Simulation summary

AuCu3Sn4 [P2/m], -0.8% (001) biaxial strain
functional: DFT (PBE)
longest Au–X distance (X = first-shell neighbor): 2.865 Å
strain component in the direction normal to (001): 1.189 %

PtAuSn8 [C222], +1.2% (010) biaxial strain
functional: DFT (PBE)
longest Au–X distance (X = first-shell neighbor): 2.946 Å
strain component in the direction normal to (010): -0.853 %

PdAu7 [Cmmm], uniaxial strain ε = -1% along [100]
functional: DFT (PBEsol)
longest Au–X distance (X = first-shell neighbor): 2.907 Å
average strain perpendicular to the loading direction: 0.450 %

AuSbSSe [Amm2], P = 0.5 GPa
functional: DFT (PBEsol)
longest Au–X distance (X = first-shell neighbor): 2.691 Å
relative volume change: -0.711 %

AuAgGa4 [Pmn21]
functional: DFT (PBEsol)
longest Au–X distance (X = first-shell neighbor): 2.896 Å

Li2AuSb [F-43m], uniaxial strain ε = +2.4% along [111]
functional: r2SCAN meta-GGA
remark: doubtful
longest Au–X distance (X = first-shell neighbor): 2.931 Å

AuAgSn3 [C2], +3% uniaxial strain along [100]
functional: r2SCAN meta-GGA
longest Au–X distance (X = first-shell neighbor): 2.925 Å
average strain perpendicular to the loading direction: -1.410 %

ThAu [Cmcm], +1% biaxial strain in the (001) plane
functional: r2SCAN meta-GGA
longest Au–X distance (X = first-shell neighbor): 3.316 Å
strain component in the direction normal to (001): -1.196 %

AuCu5Sn6 [C2/m], uniaxial strain ε = +0.5% along [100]
functional: DFT (PBEsol)
longest Au–X distance (X = first-shell neighbor): 2.810 Å
average strain perpendicular to the loading direction: -0.176 %

LiAuO [Fddd], uniaxial strain ε = -0.75% along [100]
functional: DFT (PBE)
longest Au–X distance (X = first-shell neighbor): 2.096 Å
average strain perpendicular to the loading direction: 0.397 %

Au4Pb2P3Sb [Cm], uniaxial strain ε = -1% along [100]
functional: DFT (PBEsol)
longest Au–X distance (X = first-shell neighbor): 2.899 Å
average strain perpendicular to the loading direction: 0.348 %

AgAuTe [Cmcm], uniaxial strain ε = -4.5% along [001]
functional: DFT (PBEsol)
longest Au–X distance (X = first-shell neighbor): 2.924 Å
average strain perpendicular to the loading direction: 0.632 %

AuCuSn8 [C222], +2% uniaxial strain along [100]
functional: DFT (PBEsol)
longest Au–X distance (X = first-shell neighbor): 2.916 Å
average strain perpendicular to the loading direction: -0.685 %

Pd5AuSn2 [Amm2], P = 8 GPa
functional: DFT (PBEsol)
longest Au–X distance (X = first-shell neighbor): 2.886 Å
relative volume change: -4.040 %

Pd3Au3Sn2 [Pmm2], at 4 GPa
functional: r2SCAN meta-GGA
longest Au–X distance (X = first-shell neighbor): 3.009 Å
relative volume change: -2.614 %

Ni2AuIn3 [Cccm]
functional: DFT (PBEsol)
longest Au–X distance (X = first-shell neighbor): 2.742 Å

CoAuGeSi [Pmn2_1]
functional: DFT (PBEsol)
longest Au–X distance (X = first-shell neighbor): 2.881 Å

ZrMnAu [C2/m], -3% (010) biaxial strain
functional: DFT (PBEsol)
longest Au–X distance (X = first-shell neighbor): 3.196 Å
strain component in the direction normal to (010): 5.446 %

AuInSn3 [Cc], +1% (100) biaxial strain
functional: DFT (PBE)
longest Au–X distance (X = first-shell neighbor): 2.963 Å
strain component in the direction normal to (100): -1.369 %

Au2AgSn [Amm2], uniaxial strain ε = +1.5% along [001]
functional: DFT (PBEsol)
longest Au–X distance (X = first-shell neighbor): 3.126 Å
average strain perpendicular to the loading direction: -0.651 %

AuAg2Cu2In7 [P2], -3% biaxial strain in the (001) plane
functional: r2SCAN meta-GGA
longest Au–X distance (X = first-shell neighbor): 3.728 Å

AuCuSn2 [Pnnm], +3% (100) biaxial strain
functional: DFT (PBE)
longest Au–X distance (X = first-shell neighbor): 2.924 Å
strain component in the direction normal to (100): -1.662 %

Au2In [Amm2], -3% (001) biaxial strain
functional: DFT (PBE)
longest Au–X distance (X = first-shell neighbor): 3.485 Å
strain component in the direction normal to (001): 5.765 %

AuCuHg2Si2 [F222], at 5 GPa
functional: DFT (PBEsol)
longest Au–X distance (X = first-shell neighbor): 2.787 Å
relative volume change: -4.193 %

AuAg2In3 [Amm2], uniaxial strain ε = +2% along [100]
functional: DFT-LDA
longest Au–X distance (X = first-shell neighbor): 3.246 Å
average strain perpendicular to the loading direction: -0.919 %

AuZn2Sn2 [Ccc2], uniaxial strain ε = +1.5% along [010]
functional: DFT (PBE)
longest Au–X distance (X = first-shell neighbor): 2.888 Å
average strain perpendicular to the loading direction: -0.557 %

InAuO [Cmme], -3% biaxial strain in the (100) plane
functional: DFT (PBEsol)
longest Au–X distance (X = first-shell neighbor): 2.011 Å
strain component in the direction normal to (100): 4.342 %